1. AlPSiS (space group P3m1), sheet, 1 layer: PET-OMat-S+D3(BJ) (machine-learned potential) cleaving energy 0.3 J/m2
2. GaAl5As6 (space group C222), zinc dopant on an aluminum site (site 1 of 3), 1-in-10 replacement: r2SCAN meta-GGA lattice parameter along the a axis 5.649 Å, b lattice parameter 17.14 Å, c-axis lattice parameter 5.658 Å, average nearest-neighbor distance at the 4-coordinate dopant site 2.458 Å, change in cell volume per atom -0.162 %
3. PbO (space group P63mc), nanosheet, 2L: vdW-DF-cx (remark: doubtful) IP 4.2 eV
4. Sc3Hf2Sb3 (space group P63/mcm), bismuth dopant on an antimony site, 1-in-12 replacement: DFT (PBEsol) near-Fermi-level density of states (DOS, window half-width ≈ 0.4 eV) 0.629 states/eV per atom
5. Ni4S, (001) film, about 10 Å thick: WC near-Fermi-level density of states (DOS, window half-width ≈ 0.2 eV) 1.222 states/eV per atom
6. Nb5Mo4Ru (space group P4/mmm): SevenNet-l3i5 (machine-learned potential) elastic tensor component C44 42.67 GPa, ν_H 0.416, polycrystalline longitudinal elastic wave velocity v_l 5.495 km/s, transverse elastic wave velocity in the polycrystal 2.083 km/s, Debye temperature from elastic constants 274.3 K
7. MnCoO4 (space group C2/m), nanosheet, 1 layer thick: r2SCAN meta-GGA net magnetization 0.7 μ_B/atom
8. CoPdPt7 (space group Fmm2): DFT (PBEsol) near-Fermi-level density of states (DOS, window half-width ≈ 0.4 eV) 1.312 states/eV per atom, spin polarisation of the electronic states near the Fermi level -26.51 %, largest atomic spin magnetic moment 2.085 Bohr magnetons
9. scheelite-type KTcO4, (001) surface, film thickness 9.4 Å: DFT-LDA IP 7.7 eV
10. CsCl-type RuSi (space group Pm-3m), calcium dopant on a ruthenium site, 1-in-16 replacement: DFT (PBEsol) near-Fermi-level density of states (DOS, window half-width ≈ 0.4 eV) 0.252 states/eV per atom
11. CaTiF6, (001)-oriented film, approximately 8 Å thick, with H on the outermost F sites: DFT-LDA electron affinity 4.7 eV
12. TiTa2Ge6 (space group C222): PET-OMAD-S (machine-learned potential) bulk elastic modulus 145 GPa